formula; symmetry; system; method; remark; ⁹⁹Tc quadrupole coupling χ = eQV_zz/h [MHz]
α-alumina; R-3c, No. 167; substitutional technetium impurity at the aluminum site, charge -1, spin 1/2, about C3 symmetry, nucleus: Tc with 6 O at 2.07 to 2.10 Å, part of the defect and with the most spin; DD-PBE0 on HSE06 geometries; not checked against measurements; -47.8